{"compound": "rock-salt indium nitride", "system": "neutral indium vacancy (V_In), in the nitrogen-rich limit, using a cell of 32 atoms", "method": "DFT (PBE)", "remark": "doubtful: it includes the strain energy of another functional's geometry", "formation energy [eV]": 3.95}
{"compound": "ordered Sn₀.₁Ge₀.₇Si₀.₂", "space_group": "Cm, no. 8", "system": "neutral germanium-on-tin antisite (Ge_Sn), 40-atom simulation cell, with respect to the elemental phases", "method": "PET-MAD-S 1.6 (machine-learned potential)", "formation energy [eV]": -0.34}
{"compound": "SnGe₂", "space_group": "P3m1, no. 156", "system": "neutral tin vacancy (V_Sn) (site 2 of 2), in the tin-rich limit, using a cell of 24 atoms", "method": "DFT (PBEsol)", "formation energy [eV]": 1.77}
{"compound": "GeSi3O8", "space_group": "C2", "system": "neutral Cu interstitial, 24-atom cell, from the pure elements", "method": "DFT-LDA", "remark": "doubtful: it includes the strain energy of another functional's geometry", "formation energy [eV]": 2.67}